First-principles data

Task: estimate the LDA result for CsHSO4 (P21/c) (-1.6% uniaxial strain along [100]).
Answer: calculated VBM–CBM gap 5.4 eV